According to PBEsol, Cu2HgSiS4 (space group I-42m) (carriers: holes, per-atom: 0.1) has a critical temperature for superconductivity with p-type doping of 0.1 holes per atom of 1.0 K, an anisotropic Tc at a doping of 0.1 holes per atom of 1.3 K, a λ at 0.1 holes/atom of 0.45 and an Allen–Dynes logarithmic average frequency (0.1 holes/atom) of 14.6 meV.
According to PBEsol, Al2GeTe (space group I-42d) (carriers: holes, per-atom: 0.1) has a critical temperature for superconductivity with p-type doping of 0.1 holes per atom of 2.6 K, an anisotropic Tc at a doping of 0.1 holes per atom of 2.6 K, a λ at 0.1 holes/atom of 0.62 and an Allen–Dynes logarithmic average frequency (0.1 holes/atom) of 11.1 meV.
At the PBEsol level, MgBeSi2P4 (space group I-4) (carriers: holes, per-atom: 0.1) shows a critical temperature for superconductivity with p-type doping of 0.1 holes per atom of 12.0 K, an anisotropic Tc at a doping of 0.1 holes per atom of 13.0 K, a λ at 0.1 holes/atom of 0.91 and an Allen–Dynes logarithmic average frequency (0.1 holes/atom) of 18.1 meV.
According to PBEsol, Ag2CdSiS4 (space group Pc) (carriers: holes, per-atom: 0.1) has a critical temperature for superconductivity with p-type doping of 0.1 holes per atom of 1.8 K, an anisotropic Tc at a doping of 0.1 holes per atom of 2.1 K, a λ at 0.1 holes/atom of 0.57 and an Allen–Dynes logarithmic average frequency (0.1 holes/atom) of 10.0 meV.
At the PBEsol level, Cu2HgSiSeS3 (space group Cm) (carriers: holes, per-atom: 0.1) shows a critical temperature for superconductivity with p-type doping of 0.1 holes per atom of 0.1 K, an anisotropic Tc at a doping of 0.1 holes per atom of 0.2 K, a λ at 0.1 holes/atom of 0.33 and an Allen–Dynes logarithmic average frequency (0.1 holes/atom) of 13.3 meV.